DFT results

* 4H-silicon carbide, pair made of a substitutional As impurity at the Si site and a substitutional Cl impurity at the C site, C_h plus Si_h, net spin 0 μB at charge +2, 1 μB at charge +1, metastable at charge +2: DFT-r2SCAN (remark: depends on the cell's size; such barriers missed their lab check, and real ones can be far lower) classical hole capture barrier at charge +1 from the configuration coordinate diagram 0.64 eV
* bare monoclinic HfO2(-111), C atom (in CO; bonded to O, and to Hf of the surface) of the adsorbed product of the step CCTBA → CO* + C11H10Co2O5* (CCTBA dissociates at its Co-C bond), coverage 0.76 per nm²: r2SCAN+rVV10 (remark: the product may have lower forms) C-O bond distance 1.12 Å, adsorbate–substrate bond distance d(C–Hf) 2.51 Å, Δz above the uppermost heavy atom of the adsorbate-free surface 1.2 Å
* hexacoordinate site on the (100) face of ScF3, reaction Sc* + F* + Ga(NMe2)3(g) → Sc(NMe2)* + GaF(NMe2)2(g) at a top Sc atom (originally bonded to 6 F), in-plane supercell area: 1.62 nm2: rev-vdW-DF2//r2SCAN+rVV10 (remark: not checked against measurements) reaction energy of the ligand uptake step 0.46 eV
* wurtzite aluminum nitride, pair made of a substitutional Ge impurity at the Al site and a substitutional Hf impurity at the Al site, charge +1, spin 1/2, about C1 symmetry, nucleus: Ge with 4 N at 1.91 to 1.94 Å, part of the defect and with the most spin: DD-PBE0 on HSE06 geometries (remark: this charge is never the stable one; the isotropic part lacks core polarization) isotropic component of the germanium-73 hyperfine tensor -119 MHz, anisotropic ⁷³Ge hyperfine coupling constant b (A∥ = a + 2b) -9.11 MHz